- gaseous Mo(vtms)(CO)4, name: tetracarbonyl(vinyltrimethylsilane)molybdenum: binary-encounter-Bethe (BEB) theory on G0W0 levels//ωB97X-D3(BJ) (remark: not checked against measurements; a structure keeps a stray imaginary mode) peak total electron-impact ionization cross section 36.7 Å², electron energy at the peak of the ionization cross section 76 eV
- gaseous GaF(NH2), name: amidofluorogallium: binary-encounter-Bethe (BEB) theory on G0W0 levels//ωB97X-D3(BJ) (remark: this method missed its lab check) peak total electron-impact ionization cross section 7.02 Å²
- gaseous Cu(acac)(OH2), name: (acetylacetonato)(aqua)copper: binary-encounter-Bethe (BEB) theory on G0W0 levels//ωB97X-D3(BJ) (remark: not checked against measurements) peak total electron-impact ionization cross section 23.1 Å², electron energy at the peak of the ionization cross section 88 eV
- gaseous AlHMe, name: hydrido(methyl)aluminium: binary-encounter-Bethe (BEB) theory on Hartree-Fock orbitals with an ωB97M-V threshold (remark: this method missed its lab check) peak total electron-impact ionization cross section 7.25 Å²
- gaseous SnF4(PMe3), name: tetrafluoro(trimethylphosphine)tin: binary-encounter-Bethe (BEB) theory on G0W0 levels//ωB97X-D3(BJ) (remark: this method missed its lab check) peak total electron-impact ionization cross section 19.6 Å²
- gaseous TaO, name: tantalum monoxide: binary-encounter-Bethe (BEB) theory on G0W0 levels//ωB97X-D3(BJ) (remark: not checked against measurements) peak total electron-impact ionization cross section 7.53 Å², electron energy at the peak of the ionization cross section 63 eV
- gaseous GeMe2, name: dimethylgermanium: binary-encounter-Bethe (BEB) theory on Hartree-Fock orbitals with an ωB97M-V threshold (remark: this method missed its lab check; a structure keeps a stray imaginary mode) peak total electron-impact ionization cross section 10.0 Å²
- gaseous GeH2(SMe2), name: (dimethyl sulfide)dihydridogermanium: binary-encounter-Bethe (BEB) theory on Hartree-Fock orbitals with an ωB97M-V threshold (remark: this method missed its lab check) peak total electron-impact ionization cross section 14.2 Å²
- gaseous AlH2(NCO), name: dihydrido(isocyanato)aluminium: binary-encounter-Bethe (BEB) theory on G0W0 levels//ωB97X-D3(BJ) (remark: this method missed its lab check) peak total electron-impact ionization cross section 8.22 Å²
- gaseous InMe(PH3), name: methyl(phosphine)indium: binary-encounter-Bethe (BEB) theory on G0W0 levels//ωB97X-D3(BJ) (remark: this method missed its lab check) peak total electron-impact ionization cross section 13.8 Å²
- gaseous ZrH4, name: zirconium tetrahydride: binary-encounter-Bethe (BEB) theory on G0W0 levels//ωB97X-D3(BJ) (remark: not checked against measurements) peak total electron-impact ionization cross section 7.16 Å², electron energy at the peak of the ionization cross section 60 eV
- gaseous PtMe2(PMe3), name: dimethyl(trimethylphosphine)platinum: binary-encounter-Bethe (BEB) theory on G0W0 levels//ωB97X-D3(BJ) (remark: not checked against measurements) peak total electron-impact ionization cross section 29.6 Å², electron energy at the peak of the ionization cross section 68 eV
- gaseous ClO3, name: chlorine trioxide: binary-encounter-Bethe (BEB) theory on G0W0 levels//ωB97X-D3(BJ) (remark: this method missed its lab check) peak total electron-impact ionization cross section 6.86 Å²
- gaseous B(OEt), name: ethoxoboron: binary-encounter-Bethe (BEB) theory on G0W0 levels//ωB97X-D3(BJ) (remark: this method missed its lab check) peak total electron-impact ionization cross section 8.96 Å²
- gaseous GaO2, name: gallium dioxide: binary-encounter-Bethe (BEB) theory on G0W0 levels//ωB97X-D3(BJ) (remark: this method missed its lab check) peak total electron-impact ionization cross section 6.29 Å²
- gaseous TeHMe, name: hydrido(methyl)tellurium: binary-encounter-Bethe (BEB) theory on Hartree-Fock orbitals with an ωB97M-V threshold (remark: this method missed its lab check) peak total electron-impact ionization cross section 8.84 Å²